Calculated properties

compound & space group & system & theory & remark & result \\
\hline
hydroxylated (101) face of α-cristobalite SiO$_2$ with 4.9 OH nm⁻² present as single silanols & - & band of the Si-O stretch of O bonded to Si and Zn (one mode per cell) at the reacting site after the step Zn-O-H* + Hf(NMe2)4 → Zn-O-Hf(NMe2)3* + HNMe2 (earlier: ZnMe2 binds at O-H and loses Me as CH4, then H2O replaces the grafted group's Me with OH, releasing CH4), supercell cross-section 1.6 nm² & r2SCAN+rVV10 & not checked against measurements; the product may have lower forms & infrared intensity per cell for polarization perpendicular to the surface 230 km/mol \\
model 3 of an N-containing O vacancy near the interface of SiO$_2$ on Si(001) & - & z = 0.3 Å into Si, with z = 0 at interface 1 & r2SCAN meta-GGA & one site in one model; not checked against measurements & energy gain on capture of a free N atom (positive if bound) without change of the charge state 0 5.76 eV; BE relative to gas-phase atomic N (E$_F$ = (E$_C$ + E$_V$)/2 of Si, positive = favorable binding) 5.94 eV; E$_{bind}$ (isolated N atom reference, E$_F$ = E$_{CBM}$(Si), > 0 if bound) 6.32 eV \\
monoclinic ZrO$_2$(010) sandwiched between TiN(001) electrodes with an excess of 5.5 O atoms/nm² & - & Zr atom (bonded to 8 O at 2.10 to 2.53 Å; bonded to the added O; 2.9 Å into the monoclinic ZrO2(010) from the electrode's outer plane) at interstitial O (2.5 Å into the monoclinic ZrO2(010) from the electrode's outer plane) in a stack & PBEsol ΔSCF on r2SCAN geometries & atoms' shifts narrowly missed their lab check; one small model of the interface; includes a wider rearrangement of the stack; atoms move off their sites; a final state screened by an electron from the metal, up to 1 eV under the poorly screened one; the oxide's binding energies are probably too high & offset of the solid's Fermi-referenced Zr 3d binding energy from the vacuum-referenced Zr 3d ionization energy of gaseous ZrF$_4$ -8.79 eV \\
cubic magnesium cadmium telluride (Mg$_3$CdTe$_4$) & P$\bar{4}$3m & Ba substitutional on Cd (Ba$_\text{Cd}$), alloy with ordered site occupancies & r2SCAN+rVV10 & this charge state isn't settled & shortest Ba–Te separation, defect charge +1 3.27 Å; barium displacement from the lattice site in the +1 charge state 0.48 Å \\
amorphous Si2N2O & - & reaction Si-O + CH3OH → Si-OCH3 + H-O of one molecule with one Si-O bond, at one 1.63 Å bond picked for a low transition state, with the attacked Si bonded to 3 O and 1 N, and the leaving O to 2 Si at an angle of 122° to the bond & rev-vdW-DF2 on r2SCAN+rVV10 geometries & the same calculation in r2SCAN+rVV10 missed its lab check on reaction energies; a learned potential made the glass; the attacked bond doesn't fully break & energy of the product minus that of the free molecule plus the empty glass -0.36 eV \\
NH$_2$/NH-terminated β-Si$_3$N$_4$(0001) (6.0 and 6.0 nm⁻², respectively) & - & reaction N-H* + N-Sn(NMe2)3* → (N)2Sn(NMe2)2* + HNMe2 (later ligand exchange; following N-H* + Sn(NMe2)4 → N-Sn(NMe2)3* + HNMe2; the grafted Sn is bonded to one NH of the surface), slab area 1.50 nm² per cell & r2SCAN+rVV10 & - & TS bond length of the new H-N bond 1.37 Å; TS bond length of the new Sn-N bond 2.37 Å; saddle-point distance R(N···H) of the bond broken in the reaction 1.22 Å; saddle-point distance R(Sn···N) of the bond broken in the reaction 2.30 Å; lower bound on the imaginary frequency of the transition state 910 cm⁻¹ \\
OsAl & Pm-3m & Mn migration by the vacancy mechanism, on Os's site, paired with a vacancy of Os, rich limits set by the pure elements or spontaneous vacancies, ignoring other compounds & optB86b-vdW on r2SCAN geometries & the same calculation in r2SCAN missed its lab check; an upper bound; diffusion in real samples may be far faster & activation energy of diffusion with equilibrium vacancies, Os-rich 4.11 eV; activation energy of diffusion with equilibrium vacancies, Al-rich 3.37 eV \\
diamond cubic elemental silicon & - & Cu interstitial defect (Cu$_\text{i}$), charge 0, spin 1/2, about Td symmetry, nucleus: Si with 4 Si at 2.36 Å, 7.09 Å from the atom with the most spin, mean of 12 alike & DD-PBE0 on HSE06 geometries & probably depends on the cell's size & Voronoi spin population of the atom 0.004 electrons \\
CH3OH adsorbed on Rh(111) precovered with 1.3 acac per nm² & - & 1.57 nm² cell, acac: acetylacetonate & optB88-vdW//rev-vdW-DF2 & the same calculation in rev-vdW-DF2 missed its lab check on clean surfaces & energy of adsorption (negative = exothermic) -0.90 eV \\
the reaction MoF6* + H* → MoF5* + HF* on Si-terminated Mo3Si(110) precovered with 14.8 H per nm² & - & 1.35 nm² cell & harmonic transition-state theory on rev-vdW-DF2 & this method missed its lab check on clean surfaces' barriers; the layer rearranges into a higher form than its reference, and a lower one may exist; may be too fast, as any rise to the separated fragments isn't counted & log10 k$_{fwd}$ (s⁻¹ per site, unit coverages) at 200 °C -6.1; log10 k$_{fwd}$ (s⁻¹ per site, unit coverages) at 300 °C -2.8; log10 k$_{fwd}$ (s⁻¹ per site, unit coverages) at 400 °C -0.5 \\
wurtzite aluminium nitride & - & Na substitutional on Al (Na$_\text{Al}$), charge +1, spin 3/2, about C3v symmetry, nucleus: N with 3 Al at 1.88 to 1.91 Å and 1 Na at 2.19 Å, with the most spin, mean of 3 alike & HSE06 hybrid DFT & - & isotropic ¹⁴N hfcc 6.27 MHz; ¹⁴N anisotropic hyperfine constant b (A∥ = a + 2b) 11.4 MHz; ¹⁴N nuclear quadrupole coupling constant 5.12 MHz; η$_{EFG}$ 0.02; Voronoi spin population of the atom 0.726 electrons; integrated s spin density inside the atomic PAW sphere 0.016 electrons \\
EtOH adsorbed on fluorinated bixbyite In2O3(111), with 10.1 F per nm² & - & coverage 0.56 per nm², intact & rev-vdW-DF2//r2SCAN+rVV10 & not checked against measurements; one of several forms of this termination; a bond of the surface opens & adsorption energy, defined as E(adsorbate/surface) − E(surface) − E(free adsorbate) -1.33 eV \\
gas-phase ion-pair formation e⁻ + MgCl(NEt2) → MgCl⁻ + NEt2⁺ (rearranged) + e⁻ & - & - & CCSD(T)//ωB97X-D3(BJ) & not checked against measurements & thermochemical threshold E$_{th}$(0 K) 6.66 eV \\
near-interface carbon interstitial in SiO$_2$/4H-SiC(11$\bar{2}$0) & - & 0.7 Å deep in the 4H-SiC at interface 2, +2 charge state bonded to 1 C + 3 Si, -2 charge state bonded to 1 C + 3 Si & TASK & one site in one model; includes a wider rearrangement of the stack; the defect moves or rebonds away from this site; not converged with the cell's size; its depth differs with its charge; the same calculation in HSE06 missed its lab check & effective correlation energy U_eff at charge state +1 1.25 eV; effective correlation energy U_eff at charge state 0 1.16 eV \\
titanium in place of an nickel atom in amorphous Ni$_{55}$W$_{45}$ & - & site average & r2SCAN meta-GGA & a learned potential made the glass & QTAIM charge of Ti 1.30 e; V$_{Bader}$(Ti) 9.2 Å^3; Ti magmom 0 μ_B; nearest-neighbour distance from Ti 2.37 Å \\
Al$_3$Ta(110) surface reaction TaCl$_5$* → TaCl$_4$* + Cl* (Al-terminated slab, 17.2 at./nm² of preadsorbed Al) & - & cell cross-section 1.4 nm^2 & optB88-vdW//rev-vdW-DF2 & the same calculation in rev-vdW-DF2 missed its lab check on clean surfaces' barriers; an adsorbed state may be short-lived; no saddle was found on the path & activation energy along the proposed path, from the adsorbed reactant 0.13 eV \\
HBr on the pristine TiO$_2$-terminated (001) surface of tetragonal SrTiO$_3$ & - & coverage 0.83 per nm², reacted: split into Br (on Ti) and H (on O), 1 Br-H bond opened & RPBE-D3//r2SCAN+rVV10 & not checked against measurements; the real surface's reconstruction is left out; other products may be lower & energy of reactive adsorption from the gas phase, negative for exothermic adsorption -1.89 eV \\
anatase (titanium(IV) oxide) & - & Cr substitutional on Ti (Cr$_\text{Ti}$), total spin moment of 2 μB in the 0 charge state and 3 μB in the -1 charge state & DD-r2SCAN & such values missed their lab check & emission linewidth at 0 K for electron capture by the 0 charge state 0.64 eV \\
GeSe$_2$ with an amorphous structure & - & reaction Ge-Se + H2O → Ge-OH + H-Se of one molecule with one Ge-Se bond, attack on Ge bonded to 4 Se, cleaving one typical 2.36 Å bond to Se that bridges 2 Ge at 95° & rev-vdW-DF2 on r2SCAN+rVV10 geometries & not checked against measurements; a learned potential made the glass & energy of the pre-reaction complex relative to the gas-phase molecule and the bare glass -0.39 eV \\
amorphous InGaZnO4 & - & O atom (bonded to 2 In, 1 Ga and 1 Zn; 2.85 Å from the defect) at an O vacancy (charge +2; the missing O was bonded to 2 Ga and 1 Zn; nearest metals Zn at 2.1 Å, Ga at 2.4 Å, Zn at 2.9 Å, Ga at 2.9 Å and In at 3.1 Å) & r2SCAN meta-GGA & not checked against measurements; a learned potential made the glass; without the cell's charged background, about 0.2 eV higher per unit of positive charge; with the core hole its sign may differ & initial-state O 1s core-level binding energy shift relative to the O average in the defect-free film 0.34 eV; initial-state ΔBE(O 1s) vs. the same atom without the defect 0.23 eV \\
Rh in place of one Si atom 0.4 Å below the Si-terminated TaSi2(10-12) surface & - & - & RPBE on rescaled rev-vdW-DF2 geometries & the same calculation in rev-vdW-DF2 missed its lab check on pure metals & substitutional formation energy E$_{form}$ (Rh supplied by solid rhodium, Si removed to solid silicon) 0.52 eV; segregation energy E$_{seg}$ with respect to the same type of site at a depth of 4.2 Å (negative if this site is favoured) -0.54 eV \\
cubic aluminium (Al) & Fm$\bar{3}$m & H_i-O_i defect pair, supercell of 108 sites, d(H–O) = 3.43 Å, no host neighbors in common, CN(H–Al) = 4, CN(O–Al) = 4 & PBEsol on rescaled r2SCAN geometries & not checked against measurements & binding energy (positive for attraction) 0.020 eV \\
wurtzite zinc monoxide & - & N interstitial defect (N$_\text{i}$), charge 0, spin 1/2, about Cs symmetry, nucleus: Zn with 1 N at 1.94 Å and 3 O at 1.97 to 1.99 Å, 1.94 Å from the atom with the most spin & HSE06 hybrid DFT & the isotropic part lacks core polarization & isotropic hyperfine coupling constant of ⁶⁷Zn -26.9 MHz; axial component (A∥ − A$_{iso}$)/2 of the ⁶⁷Zn hyperfine tensor -1.72 MHz \\
Ga-Zn-O in the amorphous phase (Ga:Zn at. ratio 1:1) & - & O atom (neighbours Ga at 1.81 Å (which has 4 O), Ga at 1.85 Å (4 O), Zn at 1.98 Å (5 O)), undefected host, quenched structure no. 1, broadening width 1 eV, energies corrected to reproduce the experimental peak in ZnO & LAK with a full core hole on r2SCAN geometries & not checked against measurements; a learned potential made the glass & O K-edge XANES peak height (absolute cross section, peak 1 of 2) 1.01 Mb; cross section at the 2nd of 2 maxima in the O K-edge NEXAFS 0.67 Mb \\
N3≡Si• + SH near the polar-face Si$_3$N$_4$/GaN interface & - & interface 2 between GaN (N face, (000$\bar{1}$)) and amorphous Si$_3$N$_4$, 1.0 Å into the Si$_3$N$_4$ & HSE06 hybrid DFT & one site in one model; the site was built around H, so may be tight; a lower structure may be missing; a nearby site is lower; a lower state of another sort isn't counted; not checked against measurements & BE relative to a free SH radical (positive = bound), charge state +1 initial and final 0.35 eV \\
cubic iridium (Ir) & Fm$\bar{3}$m & migration of the Ar interstitial & r2SCAN meta-GGA & not checked against measurements; the small cell strains the interstitial, raising its energy; the small cell strains the saddle, raising its energy & migration barrier for 3D diffusion without ZPE correction 1.12 eV; 3D migration energy barrier E$_m$ with zero-point correction 1.08 eV \\
monoclinic hafnium(IV) oxide & P2$_1$/c & pair made of a Ti substitutional on Hf and a Si substitutional on Hf (Ti$_\text{Hf}$–Si$_\text{Hf}$), charge 0, atom: Si with 4 O at 1.65 to 1.72 Å, part of the defect & HSE06 ΔSCF on r2SCAN geometries & such values missed their lab check; the frozen core may make Si's shifts 10 to 20% too large & Si 2p binding energy minus that of silicon substituting for hafnium in charge state 0 -0.09 eV \\
a regular Al-O bond near the interface of SiO2 on the polar faces of Al0.25Ga0.75N & - & 0.1 Å into the amorphous SiO2 from interface 1, the metal face, (0001), of Al0.25Ga0.75N against SiO2, total charge 0, reaction: Al-O + H2 → Al-H + H-O & HISS & one path at one site in one model; the reactants have a lower arrangement; not checked against measurements & initial-state energy relative to the isolated neutral site and gas-phase H$_2$ 0.05 eV \\
non-crystalline In–Ga–Zn oxide with [In]:[Ga]:[Zn] = 2:3:1 & - & O atom (neighbours Ga at 1.87 Å (which has 4 O), Ga at 1.93 Å (4 O), Ga at 1.94 Å (5 O); 2.69 Å from the defect) at an O vacancy (charge +2; the missing O was bonded to 1 In, 2 Ga and 1 Zn; nearest metals Zn at 2.2 Å, Ga at 2.3 Å, Ga at 2.3 Å, In at 2.5 Å and Ga at 3.3 Å), spectrum broadened by 1 eV, photon energies calibrated using the experimental ZnO peak & r2SCAN with a full core hole & not checked against measurements; a learned potential made the glass; includes a lasting rearrangement of the glass & O K-edge XANES peak height (absolute cross section, peak 1 of 2) 1.28 Mb; cross section at the 2nd of 2 maxima in the O K-edge NEXAFS 1.02 Mb \\
non-crystalline In–Ga–Zn oxide with [In]:[Ga]:[Zn] = 2:1:3 & - & O atom (bonded to 1 In, 1 Ga and 2 Zn; 2.36 Å from the defect) at an O vacancy holding two H (charge +2; as one H on metal and a hydroxyl; the missing O was bonded to 3 In and 1 Zn; nearest metals In at 2.1 Å, In at 2.1 Å, Zn at 2.5 Å, In at 2.6 Å and Zn at 3.2 Å) & r2SCAN meta-GGA & not checked against measurements; a learned potential made the glass; without the cell's charged background, about 0.2 eV higher per unit of positive charge; with the core hole its sign may differ & initial-state O 1s core-level binding energy shift relative to the O average in the defect-free film 0.20 eV; initial-state ΔBE(O 1s) vs. the same atom without the defect 0.39 eV \\
freestanding (101)-oriented tetragonal ZrO$_2$ (P42/nmc) thin film with a thickness of 6 cation layers & - & indexed on a 3.6 × 3.6 × 5.2 Å cell, with 2 H2O taken up on each face, doped with 2 Gd for Zr and 1 O vacancy per 45 Å² cell, dopants in the outermost cation layer & r2SCAN+rVV10 & this method missed its lab check & energy change on dopant segregation from the film center (negative if energetically preferred) -0.645 eV per Gd \\
an SnS-type monolayer of SnSiSe2 (Si and Se above, Sn and Se below) & - & in a form that is relaxed from a start with the two planes slid opposite ways, and the metals close together between the chalcogens, on the polar form's lattice & r2SCAN+rVV10 & not checked against measurements; the gap closes away from the polar form, so it's sensitive to the k-mesh & E − E$_{polar}$ -316.48 meV per 4-atom cell \\